DFT results

Ca2PdAl in R3m, rhombohedral | r2SCAN+rVV10 | electrons per atom (filled shells, Pd 4d): 9.5 | band centre from the Fermi level (filled shells, Pd 4d): -3.57 eV | electrons per atom (filled shells, Al 3p): 2.7 | band centre from the Fermi level (filled shells, Al 3p): -2.17 eV
Bi2CuAlS5 in Cmc21 | r2SCAN | electrons per atom (filled shells, Bi 6s): 1.9 | band centre from the valence band top (filled shells, Bi 6s): -11.13 eV | electrons per atom (filled shells, Bi 6p): 2.2 | electrons per atom (filled shells, Cu 3d): 9.7 | band centre from the valence band top (filled shells, Cu 3d): -1.97 eV | electrons per atom (filled shells, Al 3p): 1.7
BaNiPtGe2 in I-4m2, tetragonal | r2SCAN | electrons per atom (filled shells, Ba 5p): 6.0 | band centre from the Fermi level (filled shells, Ba 5p): -13.78 eV | electrons per atom (filled shells, Ni 3d): 8.9 | band centre from the Fermi level (filled shells, Ni 3d): -1.87 eV | electrons per atom (filled shells, Pt 5d): 9.0 | band centre from the Fermi level (filled shells, Pt 5d): -4.01 eV
SrCaYBiO6 in P-1, triclinic | r2SCAN | electrons per atom (filled shells, Y 4d): 1.3 | band centre from the valence band top (filled shells, Y 4d): -1.93 eV | electrons per atom (filled shells, Bi 6s): 1.0 | band centre from the valence band top (filled shells, Bi 6s): -8.01 eV | electrons per atom (filled shells, Bi 6p): 1.1 | band centre from the valence band top (filled shells, Bi 6p): -3.40 eV
HfTiZn in P4/nmm, tetragonal | r2SCAN | electrons per atom (filled shells, Hf 5d): 3.2 | band centre from the Fermi level (filled shells, Hf 5d): -1.81 eV | electrons per atom (filled shells, Ti 3d): 3.0 | band centre from the Fermi level (filled shells, Ti 3d): -1.31 eV | electrons per atom (filled shells, Zn 3d): 9.9 | band centre from the Fermi level (filled shells, Zn 3d): -7.33 eV
TlFeI3 in Pnma, orthorhombic | r2SCAN+U+rVV10 | electrons per atom (filled shells, Tl 6s): 2.0 | band centre from the valence band top (filled shells, Tl 6s): -4.17 eV | electrons per atom (filled shells, Tl 6p): 1.0 | electrons per atom (filled shells, Fe 3d): 6.3 | band centre from the valence band top (filled shells, Fe 3d): -4.08 eV | electrons per atom (filled shells, I 5p): 5.4
MgZrMo in P4/nmm, tetragonal | r2SCAN | electrons per atom (filled shells, Zr 4d): 3.2 | band centre from the Fermi level (filled shells, Zr 4d): -1.76 eV | electrons per atom (filled shells, Mo 4d): 5.2 | band centre from the Fermi level (filled shells, Mo 4d): -2.36 eV
Mg2Rh4SnGe in P4/mmm | r2SCAN | electrons per atom (filled shells, Rh 4d): 8.6 | band centre from the Fermi level (filled shells, Rh 4d): -3.05 eV | electrons per atom (filled shells, Sn 5s): 1.3 | band centre from the Fermi level (filled shells, Sn 5s): -9.18 eV | electrons per atom (filled shells, Sn 5p): 2.9 | band centre from the Fermi level (filled shells, Sn 5p): -4.67 eV
Cs2TlScF6 in Fm-3m, cubic | r2SCAN | electrons per atom (filled shells, Sc 3d): 1.1 | band centre from the valence band top (filled shells, Sc 3d): -3.27 eV | electrons per atom (filled shells, F 2p): 5.7 | band centre from the valence band top (filled shells, F 2p): -2.63 eV
K2Zr3OF12 in R-3m, rhombohedral | r2SCAN | electrons per atom (filled shells, F 2p): 5.6 | band centre from the valence band top (filled shells, F 2p): -1.96 eV
Ga4BiSb2Te in I-42m, tetragonal | r2SCAN+rVV10 | electrons per atom (filled shells, Ga 4s): 1.3 | band centre from the Fermi level (filled shells, Ga 4s): -7.44 eV | electrons per atom (filled shells, Ga 4p): 1.9 | electrons per atom (filled shells, Bi 6s): 1.6 | band centre from the Fermi level (filled shells, Bi 6s): -11.94 eV | electrons per atom (filled shells, Bi 6p): 3.2
MnFe3 in Imm2 | r2SCAN | electrons per atom (filled shells, Mn 3d): 5.7 | band centre from the Fermi level (filled shells, Mn 3d): -2.41 eV | electrons per atom (filled shells, Fe 3d): 6.7 | band centre from the Fermi level (filled shells, Fe 3d): -2.68 eV
Ba6Lu2W3O18 in R-3m | r2SCAN | electrons per atom (filled shells, Ba 5p): 5.9 | band centre from the valence band top (filled shells, Ba 5p): -10.64 eV | electrons per atom (filled shells, Lu 5d): 1.4 | band centre from the valence band top (filled shells, Lu 5d): -2.63 eV | electrons per atom (filled shells, Lu 4f): 14 | band centre from the valence band top (filled shells, Lu 4f): -1.55 eV
Pa2OsSi2 in Immm, orthorhombic | r2SCAN | electrons per atom (filled shells, Pa 6d): 3.2 | band centre from the Fermi level (filled shells, Pa 6d): -2.95 eV | electrons per atom (filled shells, Pa 5f): 1.6 | band centre from the Fermi level (filled shells, Pa 5f): -1.29 eV | electrons per atom (filled shells, Os 5d): 6.9 | band centre from the Fermi level (filled shells, Os 5d): -2.96 eV
C14H13NO4S in P-1 | r2SCAN+rVV10 | electrons per atom (filled shells, C 2p): 2.8 | band centre from the valence band top (filled shells, C 2p): -4.47 eV | electrons per atom (filled shells, H 1s): 0.7 | band centre from the valence band top (filled shells, H 1s): -5.57 eV | electrons per atom (filled shells, O 2p): 4.7 | band centre from the valence band top (filled shells, O 2p): -3.69 eV
ScZr2Ni3Al3 in Amm2, orthorhombic | r2SCAN | electrons per atom (filled shells, Al 3p): 2.5 | band centre from the Fermi level (filled shells, Al 3p): -2.84 eV
C12H14N2O3S in P-1, triclinic | r2SCAN+rVV10 | electrons per atom (filled shells, N 2p): 3.6 | band centre from the valence band top (filled shells, N 2p): -6.12 eV | electrons per atom (filled shells, S 3p): 4.4 | band centre from the valence band top (filled shells, S 3p): -1.23 eV
Pd2SnTe in P21/c | r2SCAN | electrons per atom (filled shells, Te 5s): 1.8 | band centre from the Fermi level (filled shells, Te 5s): -12.02 eV | electrons per atom (filled shells, Te 5p): 4.2 | band centre from the Fermi level (filled shells, Te 5p): -3.83 eV
Ca2WN3 in P-1, triclinic | r2SCAN | electrons per atom (filled shells, W 5d): 3.9 | band centre from the valence band top (filled shells, W 5d): -4.24 eV | electrons per atom (filled shells, N 2p): 4.4 | band centre from the valence band top (filled shells, N 2p): -3.58 eV
Ba3Y2TcO9 in P-3m1, trigonal | r2SCAN | electrons per atom (filled shells, O 2p): 5.0 | band centre from the Fermi level (filled shells, O 2p): -2.97 eV
carbon dioxide in P4_2/mnm, tetragonal | r2SCAN+rVV10 | electrons per atom (filled shells, C 2p): 1.7 | band centre from the valence band top (filled shells, C 2p): -4.30 eV | electrons per atom (filled shells, O 2p): 4.5 | band centre from the valence band top (filled shells, O 2p): -2.83 eV
C12H10N10Zn in P-1 | r2SCAN+rVV10 | electrons per atom (filled shells, H 1s): 0.7 | band centre from the valence band top (filled shells, H 1s): -6.77 eV
Gd2Cu(SO4)2(TeO3)2 in P-1 | r2SCAN+U | electrons per atom (filled shells, Te 5s): 1.4 | band centre from the valence band top (filled shells, Te 5s): -7.93 eV | electrons per atom (filled shells, Te 5p): 1.9 | band centre from the valence band top (filled shells, Te 5p): -4.04 eV | electrons per atom (filled shells, S 3p): 1.2 | band centre from the valence band top (filled shells, S 3p): -6.59 eV
Ba3SrY8Cu4O20 in Pm, monoclinic | r2SCAN+U | electrons per atom (filled shells, O 2p): 5.1 | band centre from the valence band top (filled shells, O 2p): -2.06 eV